Simulation summary

At the r2SCAN level, Zr substituting for Ti (6-fold site) in TiO2(B) (space group C2/m) (1 in 12) shows a substitution energy of -0.80 eV.
At the r2SCAN+SOC level, the point defect Hf_{Nb} (next to 12 Co, 1 Nb and 3 W) in TaNb2WCo8 (space group #156) (1 out of 6) (remark: doubtful: it includes the strain energy of another functional's geometry) shows a substitution energy of -0.39 eV.
At the HSEsol level, the neutral point defect v_{Ni} (site 2 of 3) in TaNi7 (space group #187) (24-atom host supercell) shows a mean density of states in a window of roughly ±0.4 eV centred on EF of 0.673 states/eV per atom.
At the PBEsol level, the pyrite NaO2(001) surface (slab thickness = 10.9 Å) shows a calculated VBM–CBM gap of 0.00 eV.